Task: estimate the DFT (r2SCAN) result for Sr2AgAl7 in #99.
Answer: bare intraband plasma frequency ħω_p 3.98 eV, lowest principal unscreened plasma frequency 1.42 eV, lowest-energy plasmon 12.71 eV, plasmonic FOM (−Re ε/Im ε) at 633 nm 0.05, percentage of solar radiation absorbed by an opaque slab 40 % and fraction of daylight transmitted by a 10-nm-thick film 17 %

Q: What does DFT (r2SCAN) give for Ta2NiIr in P4/mmm?
A: The Ta–Ir nearest-neighbor distance is 2.76 Å and the Ta–Ni nearest-neighbor distance is 2.76 Å.

Q: What does r²SCAN shifted to the HSE06 gap give for SnSbO4 in #65?
A: The long-wavelength index of refraction is 2.38, the optical dielectric constant is 5.66, the index of refraction at 589 nm is 3.51, the long-wavelength birefringence is 0.299, the birefringence (λ = 589 nm) is 1.627 and the direct absorption onset at α = 1 μm⁻¹ is 2.10 eV.

Task: estimate the hybrid DFT (HSE06) result for Sn2VBr6 in #14.
Answer: calculated minimum direct band gap 2.62 eV and calculated band gap with SOC 2.52 eV